DFT results

amorphous SiO2 with 4.1 F per nm², reaction Mo(CO)6 → Mo(CO)5* + CO, 1.45 nm² cell, gas at 10 Pa | transition-state theory on ωB97M-V//r²SCAN+rVV10 (remark: r2SCAN+rVV10 missed its lab check on sticking probabilities; one patch of a glass that a learned potential made; the saddle may be that of another motion; the slab has a lower form) | log10 of the net rate per site in s⁻¹, ignoring competing reactions (150 °C) -9.2 | log10 of the net rate per site in s⁻¹, ignoring competing reactions (250 °C) -7.2 | log10 of the net rate per site in s⁻¹, ignoring competing reactions (350 °C) -5.9 | log10 of the net rate per site in s⁻¹, ignoring competing reactions (450 °C) -4.9
bare ruthenium(0001), reaction HfCp(NMe2)3 → Hf(C5H5)(NMe2)2* + NMe2* (HfCp(NMe2)3 = (cyclopentadienyl)tris(dimethylamido)hafnium) at a full inhibitor layer of HCOOH (bound by HCOOH → CHO2* + ½ H2; 7.6 per nm²), cell footprint 1.57 nm², gas pressure set to 10 Pa | transition-state theory on r²SCAN+rVV10 (remark: not checked against measurements; a structure isn't fully relaxed; from a constrained structure, not a true saddle; the final products' energy is unknown; the inhibitors move aside, over an unknown barrier; with estimated vibrations) | log10 of the net rate per site in s⁻¹, ignoring competing reactions (150 °C) -54.6 | log10 of the net rate per site in s⁻¹, ignoring competing reactions (250 °C) -45.5 | log10 of the net rate per site in s⁻¹, ignoring competing reactions (350 °C) -39.3
β-Si3N4(0001) with 6.0 OH and 6.0 NH per nm², reaction O-H* + HfCl4 → O-HfCl3* + HCl at a full inhibitor layer of bis(dimethylamino)dimethylsilane (bound by SiMe2(NMe2)2 + H* → SiC4H12N* + C2H7N; 2.0 per nm²), less one molecule per cell,, 1.50 nm² cell, gas at 10 Pa | transition-state theory on HSE06-D3(BJ)//r²SCAN+rVV10 (remark: not checked against measurements; from a constrained structure, not a true saddle; the slab has a lower form; with estimated vibrations) | log10 of the net rate per site in s⁻¹, ignoring competing reactions (150 °C) -5.6 | log10 of the net rate per site in s⁻¹, ignoring competing reactions (250 °C) -2.0 | log10 of the net rate per site in s⁻¹, ignoring competing reactions (350 °C) 0.4
bare tungsten(110), reaction HfCp(NMe2)3 → Hf(C5H5)(NMe2)2* + NMe2* (HfCp(NMe2)3 = (cyclopentadienyl)tris(dimethylamido)hafnium) at a full inhibitor layer of 1-hexyne (bound by BuCCH → C6H9* + ½ H2; 5.4 per nm²), less one molecule per cell,, cell footprint 1.48 nm², gas pressure set to 10 Pa | transition-state theory on r²SCAN+rVV10 (remark: not checked against measurements; from a constrained structure, not a true saddle; the final products' energy is unknown; with estimated vibrations) | log10 of the net rate per site in s⁻¹, ignoring competing reactions (150 °C) -70.0 | log10 of the net rate per site in s⁻¹, ignoring competing reactions (250 °C) -58.0 | log10 of the net rate per site in s⁻¹, ignoring competing reactions (350 °C) -49.8